Calculated properties

We ran r2SCAN+rVV10 on the band of the torsion of OH bonded to Si (mixed with the skeletal bend at B bonded to three O; one mode per cell) at the reacting site after the step B-O-H* + Hf(NMe2)4 → B-O-Hf(NMe2)3* + HNMe2 (earlier: BCl3 binds at O-H and loses Cl as HCl, then H2O replaces the grafted group's Cl with OH, releasing HCl (twice)) on α-cristobalite SiO2(101) with 4.9 single silanols per nm² (1.6 nm² cell) (remark: such values missed their lab check in r2SCAN+rVV10; the product may have lower forms; less sure, as it couples to atoms that were held) and found that its harm. freq. is 758 cm⁻¹.